DFT results

Compound, Space group, Method, ΔE_f [eV atom⁻¹], observed
Ba2 Ga1 Ir1 N1, P4/mmm, r2SCAN+rVV10, -0.53, -
Ca1 La1 Np1 O6, P-31c, DFT-r2SCAN, -3.16, -
F12 K4 Sn1 Zn3, Im-3m, DFT-r2SCAN, -2.73, -
La1 Lu1 Ni2 Si4, Amm2, DFT-r2SCAN, -0.81, -
CsPtHCl6, P1, r2SCAN+rVV10, -1.06, -
Ga5 Ir1 Zr3, P-62m, DFT-r2SCAN, -0.74, -
La3 O7 Sb1, Cmcm, DFT-r2SCAN, -3.15, -
C17H12Cl4N2O4, P-1, r2SCAN+rVV10, -0.25, -
Na1 O8 Pu1 Se1 W1, I-4, r2SCAN+U, -2.15, -
Sr2GeAsP, P21/m, r2SCAN+rVV10, -0.94, -
VRh2, Pnma, DFT-r2SCAN, -0.42, -
Pt5AgP, P4/mmm, DFT-r2SCAN, -0.22, -
barium zirconate (BaZrO3), R-3, DFT-r2SCAN, -3.47, "BaZrO3 (cubic, Pm-3m): formation enthalpy = -1769 kJ/mol (298 K)"
Eu2 I3 Sb1 Sr1, P4/mmm, r2SCAN+rVV10, -1.69, -
Sc6PdBi2, P-62m, DFT-r2SCAN, -0.64, -
TiCo2Au, P4/mmm, DFT-r2SCAN, -0.17, -
F6 Mn1 Sr1 Zn1, P312, r2SCAN+U, -3.24, -
Ba3Mn2PtO9, R-3m, r2SCAN+U, -2.29, -
Ti6PdGaN2, Fm-3m, DFT-r2SCAN, -1.11, -
CuCo5O8, R-3m, r2SCAN+U, -1.21, -
Ac1 H2 I1 O2, P21/m, r2SCAN+rVV10, -2.16, -
Ca1 Cu1 F6 Pd1, P42nm, r2SCAN+U, -2.47, -
As1 Hg1 K1, P63/mmc, r2SCAN+rVV10, -0.45, -
Br5 I1 Rb2 Sn1, I4mm, r2SCAN+rVV10, -1.32, -